Calculated properties

TASK on r2SCAN geometries run on BAs (F-43m) with Te on 3.12% of the As sites (1.1×10²¹ cm⁻³), periodic array of neutral dopants, at the undoped r2SCAN lattice, no spin-orbit coupling (remark: not checked against measurements) finished: VBM shift upon doping, with host-core alignment = -0.055 eV, spectral weight retained by the valence band edge = 100 %, tellurium character of the valence band edge = 2.1 %, host-core-aligned shift of the conduction band minimum (CBM) with doping = -0.108 eV, CBM spectral weight = 99 %, percentage contribution of tellurium to the conduction band minimum (CBM) = 6.6 %
LAK on r2SCAN geometries run on amorphous In-Ga-Zn-O (In:Ga:Zn = 1:4:1), O atom (bonded to 1 In and 2 Ga; 3.43 Å from the defect) at interstitial H (charge -1; as H on metal; nearest metals In at 1.9 Å, In at 2.1 Å, Ga at 2.8 Å, In at 3.0 Å and Ga at 3.0 Å) (remark: such values missed their lab check; a learned potential made the glass; usually not the lowest form at this charge) finished: ¹⁷O quadrupolar coupling constant C_Q = 4.79 MHz
r2SCAN with semicore states run on amorphous In-Ga-Zn-O (In:Ga:Zn = 1:3:6), Zn atom (bonded to 4 O at 1.93 to 2.11 Å), pristine, quenched model 8 (remark: such values missed their lab check; a learned potential made the glass) finished: ⁶⁷Zn quadrupole coupling constant (C_Q) = -24.6 MHz
GGA-PBEsol run on diamond cubic Si (Fd-3m), interstitial Cu, neutral, 1 unpaired electron (remark: sensitive to a small gap between the defect's levels) finished: Cu–Si stretching force constant for the 4 nearest Si neighbors = 3.1 eV/Å², bond-stretching force constant k between Cu and its 5th through 10th closest Si atoms = 0.7 eV/Å²
DD-PBE0 on HSE06 geometries run on rutile SnO2 (P42/mnm), Co on Sn's site, charge -1, spin 2, about D2h symmetry, nucleus: Sn with 6 O at 2.03 to 2.09 Å, 3.68 Å from the atom with the most spin, mean of 4 alike finished: net spin within the atom's Voronoi cell = 0.002 electrons
r2SCAN with semicore states run on non-crystalline Ga-Zn oxide of metal composition Ga:Zn = 5:1, O atom (bonded to 2 Ga and 1 Zn at 1.82 to 2.00 Å), pristine, quenched model 7 (remark: such values missed their lab check; a learned potential made the glass) finished: ¹⁷O quadrupolar coupling constant C_Q = 5.75 MHz
LAK on r2SCAN geometries run on anatase TiO₂:F (I41/amd) with F_O on 0.781% of O sites, 4.6×10²⁰ cm⁻³, periodic neutral impurities, r2SCAN lattice of the undoped host, spin-orbit coupling neglected (remark: not checked against measurements) finished: Fermi level position above the CBM = 0.201 eV
r²SCAN run on AlN₂Ti (I4₁/amd), Ga_Ti defect, atomically ordered alloy finished: q_Bader(Ga) = 1.77 e, Ga site moment, m(Ga) = 0 μ_B, defect relaxation volume = 0.2 Å^3, closest Ga-N contact = 2.05 angstrom